Simulation summary

r2SCAN meta-GGA gives a Ga atom (bonded to 5 O; 3.38 Å from the defect) at an O vacancy holding one H (charge -1; as H on metal; the missing O was bonded to 2 Ga and 1 Zn; nearest metals Ga at 1.8 Å, Ga at 1.8 Å, Zn at 2.4 Å, Zn at 3.0 Å and Zn at 3.3 Å) in a-GaZnO (Ga:Zn = 1:1) (remark: such values missed their lab check; a learned potential made the glass; metals trap two of the electrons) a ⁷¹Ga quadrupolar coupling constant C_Q of -20.6 MHz and an EFG asymmetry parameter η of 0.72.
r2SCAN meta-GGA predicts that a Ga atom (bonded to 5 O; 3.47 Å from the defect) at an O vacancy holding one H (charge -1; as H on metal; the missing O was bonded to 2 In and 2 Ga; nearest metals Ga at 2.3 Å, In at 2.3 Å, Ga at 2.5 Å, In at 2.7 Å and Ga at 2.8 Å) in a-InGaO (In:Ga = 1:1) (remark: such values missed their lab check; a learned potential made the glass; it may ionize in a larger cell; metals trap two of the electrons, and in HSE06 such forms are almost never as stable as charge +1) has a ⁷¹Ga quadrupolar coupling constant C_Q of -8.4 MHz and an EFG asymmetry parameter η of 0.25.